Calculated properties

formula; system; theory; remark; result
Mo(C₆H₆)₂* dissociation into Mo(C₆H₆)* and C₆H₆* on Mo(321); -; rev-vdW-DF2; "this method missed its lab check; DFT didn't follow the whole path"; "reaction barrier measured from the adsorbed reactant 0.12 eV; transition-state level on the energy profile, with the gas-phase reactant as zero -4.72 eV"
the reaction Si3H8* → SiH3SiHSiH3* + H* on Si-terminated C54-TiSi2(111) precovered with 10.3 Cl per nm²; 1.36 nm² cell; r2SCAN+rVV10//rev-vdW-DF2; "the same calculation in rev-vdW-DF2 missed its lab check on clean surfaces' barriers; the surface itself rearranges; the layer rearranges into a lower form than its reference; an adsorbed state may be short-lived; it may split as it lands; the layer has a lower arrangement that the search missed; counts from the reactant's rearranged layer; the top may be too high, as its layer is in a higher form than the reactant's; may include a further rebuilding of the surface"; reaction barrier measured from the adsorbed reactant 2.23 eV
the reaction RhH(PF3)4* → Rh(PF3)4* + H* on Al/Rh-terminated RhAl(110); -; rev-vdW-DF2; "this method missed its lab check; further bonds break past the saddle"; "reaction barrier measured from the adsorbed reactant 0.23 eV; transition-state level on the energy profile, with the gas-phase reactant as zero -0.34 eV"
RuCl₃* ⟶ RuCl₂* + Cl* dissociation on the mixed Ru/Si-terminated (110) facet of RuSi (CsCl type); -; r2SCAN+rVV10//rev-vdW-DF2; "the same calculation in rev-vdW-DF2 missed its lab check; the saddle has no imaginary mode on a rigid slab"; reaction barrier measured from the adsorbed reactant 0.35 eV
the reaction SiH2F2* → SiH2F* + F* on Ir(211); -; RPBE//rev-vdW-DF2; "it probably has a faster way to split; the reactant is unbound in this method, so this means little"; reaction barrier measured from the adsorbed reactant 0.78 eV
cyclo[C(C(CH)(CH₂))CH(O)CHC(C)CHCH]* → cyclo[C(C(C)(CH₂))CH(O)CHC(C)CHCH]* + H* on Ru(0001); -; rev-vdW-DF2; this method missed its lab check; reaction barrier measured from the adsorbed reactant 0.43 eV
Ta(NH₃)Cl₅* → TaCl₅* + NH₃* on the N-terminated ε-TaN(101̄1) surface; -; RPBE//rev-vdW-DF2; "the barrier may be far too high, as the path may not begin at the reactant's lowest pose; only an estimate, as no saddle converged"; reaction barrier measured from the adsorbed reactant 0.71 eV
W(C₂H₅)F₃* dissociation into WF₃* and C₂H₅* on W(110); -; r2SCAN+rVV10//rev-vdW-DF2; the same calculation in rev-vdW-DF2 missed its lab check; reaction barrier measured from the adsorbed reactant 0.59 eV
elementary step CH₂OH* → HCHO* + H* on the Si-terminated (011) surface of MnP-type RhSi (axes b < a < c); -; rev-vdW-DF2; this method missed its lab check; reaction barrier measured from the adsorbed reactant 0.64 eV
B–O bond scission of BO* to B* + O* over the Si termination of tetragonal MoSi₂(112); -; r2SCAN+rVV10//rev-vdW-DF2; "the same calculation in rev-vdW-DF2 missed its lab check; a lower path, on which other bonds change too, may exist"; reaction barrier measured from the adsorbed reactant 1.80 eV
reaction Mo((CH3)3CN)N* → Mo((CH3)3CN)* + N* on Mo/N-terminated β-Mo2N(001); -; rev-vdW-DF2; "this method missed its lab check; the program warned about an electronic state"; reaction barrier measured from the adsorbed reactant 1.06 eV
reaction H2* → 2 H* on Ni/Si-terminated NiSi(111) precovered with 2.6 Si per nm²; 1.16 nm² cell; r2SCAN+rVV10//rev-vdW-DF2; the same calculation in rev-vdW-DF2 missed its lab check on clean surfaces' barriers; "reaction barrier measured from the adsorbed reactant 0.44 eV; reverse reaction barrier with respect to separately adsorbed products 1.27 eV; transition-state level on the energy profile, with the gas-phase reactant as zero 0.39 eV"
reaction Cu(Cp)* → Cu* + (Cp)* on Al-terminated θ-CuAl2(001); -; RPBE//rev-vdW-DF2; "the saddle has no imaginary mode on a rigid slab; the surface itself rearranges"; reaction barrier measured from the adsorbed reactant 0.62 eV
dissociation of adsorbed CH₂CH into CH₂C* and H* on Si-terminated CoSi₂(111); -; optB88-vdW//rev-vdW-DF2; the same calculation in rev-vdW-DF2 missed its lab check; reaction barrier measured from the adsorbed reactant 1.17 eV
C₂H₅* dissociation into CH₃* and CH₂* on Rh(211); -; r2SCAN+rVV10//rev-vdW-DF2; "the same calculation in rev-vdW-DF2 missed its lab check; the slab's lower magnetic state isn't used"; reaction barrier measured from the adsorbed reactant 0.99 eV
dissociation of adsorbed PF₃ into PF₂* and F* on Al-terminated RuAl(100); -; optB88-vdW//rev-vdW-DF2; "the same calculation in rev-vdW-DF2 missed its lab check; an adsorbate has partly split; the saddle has no imaginary mode on a rigid slab; the top lies below the separated reactants or products"; reaction barrier measured from the adsorbed reactant -0.01 eV
reaction Sc(Cp)* → Sc* + (Cp)* on Al/Sc-terminated Al3Sc(111); -; rev-vdW-DF2; "this method missed its lab check; a much lower path may exist; DFT didn't follow the whole path"; reaction barrier measured from the adsorbed reactant 1.83 eV
reaction Ta((CH3)3CN)(N(CH3)2)3* → Ta(CH3C(CH2)(CH3)N)(N(CH3)2)3* + H* on Al-terminated Al3Ta(110); -; r2SCAN+rVV10//rev-vdW-DF2; the same calculation in rev-vdW-DF2 missed its lab check; "reaction barrier measured from the adsorbed reactant 1.39 eV; transition-state level on the energy profile, with the gas-phase reactant as zero -1.41 eV"
decomposition of surface-bound N(CH₃)₂ to surface-bound CH₃NCH₂ and hydrogen adatom on Cu(111); -; r2SCAN+rVV10//rev-vdW-DF2; the same calculation in rev-vdW-DF2 missed its lab check; reaction barrier measured from the adsorbed reactant 1.03 eV
surface reaction W(OH)F₄_ads → WF₄_ads + OH_ads on tetragonal WSi₂(112), Si termination; -; optB88-vdW//rev-vdW-DF2; the same calculation in rev-vdW-DF2 missed its lab check; reaction barrier measured from the adsorbed reactant 0.23 eV
loss of one H atom from adsorbed AlHF to the Al/Co-terminated CoAl(110) surface, leaving AlF* and H*; -; RPBE//rev-vdW-DF2; -; reaction barrier measured from the adsorbed reactant 0.01 eV
reaction Ir(cod)* → Ir* + cod* on Al/Ir-terminated IrAl(110); cod: 1,5-cyclooctadiene; RPBE//rev-vdW-DF2; "a much lower path may exist; DFT didn't follow the whole path"; reaction barrier measured from the adsorbed reactant 2.74 eV
loss of one I atom from adsorbed TiI₄ to the Si/Ti-terminated Ti₅Si₃(0001) surface, leaving TiI₃* and I*; -; RPBE//rev-vdW-DF2; "its magnetic state may differ from rev-vdW-DF2's; the program warned about an electronic state; the barrier may be far too high, as the path may not begin at the reactant's lowest pose; it probably has a faster way to split"; "reaction barrier measured from the adsorbed reactant 0.37 eV; transition-state level on the energy profile, with the gas-phase reactant as zero -1.29 eV"
loss of CH₃C(CH₂)CH₃ from Ti(CH₃C(CH₂)CH₃)F₃* to form TiF₃* + CH₃C(CH₂)CH₃* on γ-TiAl(110) (Al-terminated); -; RPBE//rev-vdW-DF2; -; reaction barrier measured from the adsorbed reactant 1.02 eV